Calculated properties

Compound, Symmetry, Case, Theory, Result, experimental value
B20 MnSi, P213, -, DFT (LDA), density of states within about 0.2 eV of the Fermi energy 0.896 states/eV per atom; degree of spin polarisation around EF -14.46 %; maximum spin magnetic moment on a single atom 0.763 μ_B, "ordered moment 0.4 μB (cubic B20, for Mn, helimagnetic ordered state)"
BaLi4Sb2, R-3m, sheared by +6.75% between the [0001] and [11-20] axes, HSE03, calculated minimum direct energy gap 1.489 eV; median photon energy hν for optical transitions 3.697 eV, -